First-principles data

hexagonal close-packed barium, started as Cmcm by PBEsol (remark: without LO-TO splitting) -> top zone-centre optical mode 76 cm⁻¹
Ag3 Al1 Sn2 Sr6 [No. 5], +2% uniaxial strain along [001], other dimensions held by PBEsol (remark: without LO-TO splitting) -> top zone-centre optical mode 216 cm⁻¹
Ag2 Ga1 Sr1 [No. 166], +1.6% uniaxial strain along [1-100], other dimensions held by HSE06 (remark: without LO-TO splitting) -> top zone-centre optical mode 162 cm⁻¹
F5 K2 P1 [No. 107] by r²SCAN+D3(BJ) (remark: without LO-TO splitting) -> top zone-centre optical mode 721 cm⁻¹